Computed values

| Formula | Space group | Case | Method | Result | experiment |
|---|---|---|---|---|---|
| Al4ZnCdO8 | Cm | - | DFT-PBEsol | atomic volume 10.3 Å³/atom | - |
| MnBaO3 | R3m | +1.5% biaxial strain in the (0001) plane | DFT-HSE06 | calculated band gap Eg 3.24 eV | - |
| cubic TiBaO3 | - | +2% biaxial strain in the (001) plane | DFT-PBEsol | average electron effective mass 0.59 m_e | unstrained TiBaO3 (phase not stated): electron mass = 10 m_e (smallest effective mass, slightly oxygen-deficient) |
| BiScSe2Te | - | free-standing 2D crystal | r²SCAN+D3(BJ) | lowest zone-center optical phonon frequency (negative if imaginary) 43.43 cm⁻¹ | - |
| NbPtS2Se2 | - | sheet | DFT-PBE | mean density of states in a window of roughly ±0.2 eV centred on EF 0.507 states/eV per atom | - |
| SrLi4Se2I2 | P4/mmm | -1% uniaxial strain along [110] | DFT-PBEsol | average lateral strain 0.262 % | - |
| SnSi7C8 | R3m | +1% uniaxial strain along [11-20] | DFT-PBE | average electron effective mass 0.43 m_e | - |
| NiMo | Pm-3m | - | DFT-r2SCAN | calculated band gap Eg 0.00 eV | - |